Compound & Symmetry & Case & Theory & Remark & Formation energy [eV] \\
\hline
Al$_{2}$AgMn & P4/mmm & point defect $\mathrm{V_{Mn}}^{0}$, 32 atoms per supercell, pure elements as reference & SevenNet-0 (machine-learned potential) & - & 0.90 \\
SnKFBr$_{2}$ & P2$_{1}$/m & point defect $\mathrm{F_{i}}^{0}$, 30 atoms per supercell, pure elements as reference & r2SCAN+D3(BJ) & - & -1.71 \\
Al$_{2}$Ga$_{4}$PAs$_{5}$ & Pm & point defect $\mathrm{V_{As}}^{0}$ (site 5 of 5), 24 atoms per supercell, pure elements as reference & SevenNet-l3i5 (machine-learned potential) & - & 3.43 \\
NaAuO$_{2}$ (sodium aurate) & Cmcm & point defect $\mathrm{O_{i}}^{0}$, 48 atoms per supercell, pure elements as reference & r2SCAN+D3(BJ)-ATM & - & 0.93 \\
Bi$_{2}$Sc$_{3}$Se & C2/m & point defect $\mathrm{V_{Bi}}^{0}$ (site 3 of 3), 36 atoms per supercell, pure elements as reference & DFT-PBEsol & - & 2.58 \\
Au$_{2}$NpSi$_{2}$ & I4/mmm & point defect $\mathrm{Au_{Si}}^{0}$, 25 atoms per supercell, pure elements as reference & PET-OMat-S (machine-learned potential) & - & 0.43 \\
Y3Sc2In3N8 & C2/m & neutral In vacancy (site 1 of 2), 32-atom cell, from the pure elements & r2SCAN+D3(BJ)-ATM & doubtful: it includes the strain energy of another functional's geometry & 5.79 \\
ZrBa$_{6}$S$_{8}$ & Fm$\bar{3}$m & point defect $\mathrm{V_{S}}^{0}$ (6-fold site), 30 atoms per supercell, pure elements as reference & DFT-PBEsol & - & 4.76 \\
In$_{8}$Te$_{3}$Se$_{4}$S & P3m1 & point defect $\mathrm{V_{Te}}^{0}$ (site 3 of 3), 48 atoms per supercell, pure elements as reference & r2SCAN+D3(BJ) & - & 1.83 \\
TiHf$_{2}$Se$_{4}$Te$_{2}$ & - & point defect $\mathrm{V_{Se}}^{0}$ (site 2 of 4) in a sheet, 27 atoms per supercell, pure elements as reference & MS-PBEl & doubtful: it includes the strain energy of another functional's geometry & 2.80 \\
Fe$_{6}$SiGe$_{2}$ & P31m & point defect $\mathrm{V_{Fe}}^{0}$ (4-fold site), 27 atoms per supercell, pure elements as reference & r2SCAN+rVV10 & - & 0.80 \\
Sr2LuNbO6 & P21/c & neutral Sr vacancy, 40-atom cell, from the pure elements & PET-OMat-S+D3(BJ) (machine-learned potential) & - & 8.83 \\
BiInPt$_{2}$Hf$_{2}$ & I$\bar{4}$2d & point defect $\mathrm{Bi_{Hf}}^{0}$, 24 atoms per supercell, pure elements as reference & SevenNet-l3i5+D3(BJ) (machine-learned potential) & - & 2.47 \\
W$_{2}$Nb$_{2}$S$_{5}$Se$_{3}$ & Cm & point defect $\mathrm{V_{S}}^{0}$ (site 5 of 5), 24 atoms per supercell, pure elements as reference & DFT-HSE06 & doubtful: it includes the strain energy of another functional's geometry & 2.21 \\
ReW$_{2}$NbSe$_{8}$ & Imm2 & point defect $\mathrm{Re_{W}}^{0}$, 24 atoms per supercell, pure elements as reference & HSE06+D3(BJ) & doubtful: it includes the strain energy of another functional's geometry & 1.52 \\
InSb5Te9 & P3m1 & neutral Te vacancy (site 5 of 9), 45-atom cell, from the pure elements & r2SCAN+D3(BJ) & - & 1.65 \\
AlB2-type Ga$_{2}$Ba & - & point defect $\mathrm{H_{i}}^{0}$, 24-atom simulation cell, Ba-rich chemical potentials & DFT-HSE06 & doubtful: it includes the strain energy of another functional's geometry & -0.31 \\
kotulskite (PdTe) & P63/mmc & neutral Pd interstitial, 32-atom cell, Te-rich & DFT-PBEsol & - & 1.42 \\
TlNa$_{2}$SbI$_{6}$ & R3 & point defect $\mathrm{V_{I}}^{0}$ (site 2 of 2), 30 atoms per supercell, pure elements as reference & DFT-r2SCAN & - & 1.96 \\
ZnCa$_{2}$SrN & P4/mmm & point defect $\mathrm{N_{i}}^{0}$, 30 atoms per supercell, pure elements as reference & BEEF-vdW & doubtful: it includes the strain energy of another functional's geometry & -1.15 \\
Au6In2Sn & C2/m & neutral Au vacancy (next to 5 Au, 4 In and 1 Sn), 27-atom cell, from the pure elements & PET-OMat-S (machine-learned potential) & - & 0.23 \\
GaInN$_{2}$ & Pc & point defect $\mathrm{H_{i}}^{0}$, 32 atoms per supercell, pure elements as reference & DFT-HSE06 & doubtful: it includes the strain energy of another functional's geometry & 1.79 \\
Al$_{5}$GaPAs$_{5}$ & Pmm2 & point defect $\mathrm{V_{As}}^{0}$ (site 3 of 5), 24 atoms per supercell, pure elements as reference & PET-OMAD-S+D3(BJ) (machine-learned potential) & - & 3.35 \\
AuPd$_{2}$La$_{5}$ & I4/mcm & point defect $\mathrm{V_{Pd}}^{0}$, 32 atoms per supercell, pure elements as reference & DFT-HSE06 & doubtful: it includes the strain energy of another functional's geometry & 2.43 \\
ScYLa$_{2}$ & Cm & point defect $\mathrm{V_{Y}}^{0}$, 36 atoms per supercell, pure elements as reference & DFT-HSE06 & doubtful: it includes the strain energy of another functional's geometry & 1.21 \\
AuRhMg$_{2}$ & Fm$\bar{3}$m & point defect $\mathrm{Rh_{Mg}}^{0}$, 32 atoms per supercell, pure elements as reference & MACE-MPA-0 (machine-learned potential) & - & 1.55 \\
Nb$_{2}$TiMgO$_{8}$ & C2 & point defect $\mathrm{V_{Nb}}^{0}$ (4-fold site), 24 atoms per supercell, pure elements as reference & DFT-PBEsol & - & 15.70 \\
Ir$_{4}$ZrMg$_{3}$ & P4/mmm & point defect $\mathrm{Zr_{Mg}}^{0}$ (site 1 of 3), 32 atoms per supercell, pure elements as reference & DFT-r2SCAN & - & -1.93 \\
In2Ga2SnO8 & C2/m & neutral Sn-on-In antisite, 39-atom cell, from the pure elements & DFT-PBEsol & - & 0.58 \\
Ga$_{2}$RhLi & Fm$\bar{3}$m & point defect $\mathrm{V_{Rh}}^{0}$, 64 atoms per supercell, pure elements as reference & DFT-HSE06 & doubtful: it includes the strain energy of another functional's geometry & 2.15 \\
ZnPd$_{6}$W & P4/mmm & point defect $\mathrm{Pd_{W}}^{0}$, 32 atoms per supercell, pure elements as reference & PET-OMat-S (machine-learned potential) & - & 0.10 \\
Fe$_{2}$LaBa$_{3}$O$_{9}$ & P$\bar{3}$m1 & point defect $\mathrm{V_{Fe}}^{0}$, 30 atoms per supercell, pure elements as reference & DFT-PBEsol & - & 7.94 \\